First-principles data

hexagonal MgGa2 (space group P63/mmc), r2SCAN lattice parameters and atomic positions by LAK → product ρλ of resistivity and mean free path (constant mean free path, along a) 15.7 ×10⁻¹⁶ Ω m², product ρλ of resistivity and mean free path (constant mean free path, along c) 22.8 ×10⁻¹⁶ Ω m², product ρλ of resistivity and mean free path (constant mean free path, from the conductivity's mean over directions) 17.5 ×10⁻¹⁶ Ω m²
tetragonal Y5Al3C4 (space group P4/mbm), r2SCAN lattice parameters and atomic positions by r²SCAN → product ρλ of resistivity and mean free path (constant mean free path, along a) 38.5 ×10⁻¹⁶ Ω m², product ρλ of resistivity and mean free path (constant mean free path, along c) 23.9 ×10⁻¹⁶ Ω m², product ρλ of resistivity and mean free path (constant mean free path, from the conductivity's mean over directions) 32.0 ×10⁻¹⁶ Ω m²
MoSi2-type Zr2Pd, r2SCAN lattice parameters and atomic positions by r²SCAN with spin–orbit coupling → product ρλ of resistivity and mean free path (constant mean free path, along a) 12.2 ×10⁻¹⁶ Ω m², product ρλ of resistivity and mean free path (constant mean free path, along c) 13.9 ×10⁻¹⁶ Ω m², product ρλ of resistivity and mean free path (constant mean free path, from the conductivity's mean over directions) 12.7 ×10⁻¹⁶ Ω m²
orthorhombic Ti6Ge5 (space group Ibam), geometry optimized at the r²SCAN level, axis convention c < a < b by r²SCAN → product ρλ of resistivity and mean free path (constant mean free path, along a) 25.3 ×10⁻¹⁶ Ω m², product ρλ of resistivity and mean free path (constant mean free path, along b) 42.5 ×10⁻¹⁶ Ω m², product ρλ of resistivity and mean free path (constant mean free path, along c) 14.0 ×10⁻¹⁶ Ω m², product ρλ of resistivity and mean free path (constant mean free path, from the conductivity's mean over directions) 22.3 ×10⁻¹⁶ Ω m²
ScGe (space group Cmcm) by HSE (remark: not checked against measurements) → product ρλ of resistivity and mean free path (constant mean free path, along a) 52.8 ×10⁻¹⁶ Ω m², product ρλ of resistivity and mean free path (constant mean free path, along b) 29.4 ×10⁻¹⁶ Ω m², product ρλ of resistivity and mean free path (constant mean free path, along c) 7.38 ×10⁻¹⁶ Ω m², product ρλ of resistivity and mean free path (constant mean free path, averaged over directions) 15.9 ×10⁻¹⁶ Ω m²
hexagonal Ni2Ga (space group P63/mmc), r2SCAN lattice parameters and atomic positions by r²SCAN (remark: the lattice has imaginary phonons at 295 K in one or more functionals) → product ρλ of resistivity and mean free path (constant mean free path, along a) 9.40 ×10⁻¹⁶ Ω m², product ρλ of resistivity and mean free path (constant mean free path, along c) 23.7 ×10⁻¹⁶ Ω m², product ρλ of resistivity and mean free path (constant mean free path, from the conductivity's mean over directions) 11.8 ×10⁻¹⁶ Ω m²
orthorhombic WP2, relaxed using the r2SCAN functional, a the shortest axis and b the longest by r²SCAN → product ρλ of resistivity and mean free path (constant mean free path, along a) 38.2 ×10⁻¹⁶ Ω m², product ρλ of resistivity and mean free path (constant mean free path, along b) 75.1 ×10⁻¹⁶ Ω m², product ρλ of resistivity and mean free path (constant mean free path, along c) 31.0 ×10⁻¹⁶ Ω m², product ρλ of resistivity and mean free path (constant mean free path, from the conductivity's mean over directions) 41.8 ×10⁻¹⁶ Ω m²
hexagonal LaRu3Si2 (space group P6/mmm), r2SCAN lattice parameters and atomic positions by r²SCAN → product ρλ of resistivity and mean free path (constant mean free path, along a) 52.4 ×10⁻¹⁶ Ω m², product ρλ of resistivity and mean free path (constant mean free path, along c) 20.4 ×10⁻¹⁶ Ω m², product ρλ of resistivity and mean free path (constant mean free path, from the conductivity's mean over directions) 34.4 ×10⁻¹⁶ Ω m²
rocksalt LuS by GGA-PBEsol (remark: not checked against measurements) → product ρλ of resistivity and mean free path (constant mean free path) 9.10 ×10⁻¹⁶ Ω m²
C11b Hf2Cu, r2SCAN lattice parameters and atomic positions by GGA-PBEsol → product ρλ of resistivity and mean free path (constant mean free path, along a) 15.3 ×10⁻¹⁶ Ω m², product ρλ of resistivity and mean free path (constant mean free path, along c) 24.1 ×10⁻¹⁶ Ω m², product ρλ of resistivity and mean free path (constant mean free path, from the conductivity's mean over directions) 17.4 ×10⁻¹⁶ Ω m²
shandite (Ni3Pb2S2), r2SCAN lattice parameters and atomic positions by LAK → product ρλ of resistivity and mean free path (constant mean free path, along a) 27.3 ×10⁻¹⁶ Ω m², product ρλ of resistivity and mean free path (constant mean free path, along c) 44.6 ×10⁻¹⁶ Ω m², product ρλ of resistivity and mean free path (constant mean free path, from the conductivity's mean over directions) 31.4 ×10⁻¹⁶ Ω m²
cubic LuNi4Sn (space group F-43m), r2SCAN lattice parameters and atomic positions by LAK → product ρλ of resistivity and mean free path (constant mean free path) 15.3 ×10⁻¹⁶ Ω m²
tetragonal YB4 (space group P4/mbm), r2SCAN lattice parameters and atomic positions by GGA-PBEsol → product ρλ of resistivity and mean free path (constant mean free path, along a) 41.7 ×10⁻¹⁶ Ω m², product ρλ of resistivity and mean free path (constant mean free path, along c) 20.0 ×10⁻¹⁶ Ω m², product ρλ of resistivity and mean free path (constant mean free path, from the conductivity's mean over directions) 30.6 ×10⁻¹⁶ Ω m²
Ti3AlC2 (space group P63/mmc), r2SCAN structure by r²SCAN → product ρλ of resistivity and mean free path (constant mean free path, along a) 14.9 ×10⁻¹⁶ Ω m², product ρλ of resistivity and mean free path (constant mean free path, along c) 65.1 ×10⁻¹⁶ Ω m², product ρλ of resistivity and mean free path (constant mean free path, from the conductivity's mean over directions) 20.1 ×10⁻¹⁶ Ω m²
B2 RuAl (space group Pm-3m) by LAK (remark: not checked against measurements) → product ρλ of resistivity and mean free path (constant mean free path) 5.58 ×10⁻¹⁶ Ω m²
B2 ScZn (space group Pm-3m), r2SCAN structure by GGA-PBEsol → product ρλ of resistivity and mean free path (constant mean free path) 10.3 ×10⁻¹⁶ Ω m²